Simulation summary

tetragonal Ba3In2O6 (No. 139), -1% uniaxial strain along [110]
functional: r²SCAN
lowest zone-center optical phonon frequency (negative if imaginary): 59.12 1/cm
ε_∞ (isotropic average): 4.220
orientationally averaged refractive index in the long-wavelength limit: 2.054

trigonal Ga6Se5S (No. 156), at 6 GPa
functional: r2SCAN+D3(BJ)
lowest zone-center optical phonon frequency (negative if imaginary): 29.73 1/cm

tetragonal Pt2Al3 (No. 139)
functional: HSE
lowest zone-center optical phonon frequency (negative if imaginary): 80.39 1/cm

cubic FePd7 (No. 225)
functional: GGA-PBEsol
lowest zone-center optical phonon frequency (negative if imaginary): 72.22 1/cm

K2CdGeSe4 (I-4)
functional: LDA
lowest zone-center optical phonon frequency (negative if imaginary): 34.84 1/cm

Mn2FeSi (F-43m)
functional: HSE
remark: not the ground state; doubtful
lowest zone-center optical phonon frequency (negative if imaginary): 158.5 1/cm

rhombohedral CsKTe (No. 166)
functional: r²SCAN
lowest zone-center optical phonon frequency (negative if imaginary): 29.95 1/cm
ε_∞ (isotropic average): 3.299
orientationally averaged refractive index in the long-wavelength limit: 1.816
birefringence (n_e − n_o): -0.012

orthorhombic Mo2IrNi (No. 65)
functional: MACE-MPA-0 (machine-learned potential)
lowest zone-center optical phonon frequency (negative if imaginary): 76.79 1/cm

hexagonal TiZnGe (No. 187)
functional: r²SCAN
lowest zone-center optical phonon frequency (negative if imaginary): 55.39 1/cm

hexagonal HfLiZn (No. 187)
functional: GGA-PBEsol
lowest zone-center optical phonon frequency (negative if imaginary): 81.29 1/cm
phonon resistivity ρ_ph perpendicular to c at T = 300 K: 160.7 μΩ·cm
c-axis ρ_e-ph at 300 K: 25.02 μΩ·cm
electron-phonon coupling constant λ: 1.101
electronic MFP λ_e (T = 300 K): 2.857 nm

tetragonal HfThBr8 (No. 119), on the lattice of HfThCl8
functional: GGA-PBEsol
lowest zone-center optical phonon frequency (negative if imaginary): -54.80 1/cm

trigonal Hf2TiTe6 (No. 164), +1% biaxial strain in the (0001) plane
functional: r2SCAN+D3(BJ)
lowest zone-center optical phonon frequency (negative if imaginary): 18.34 1/cm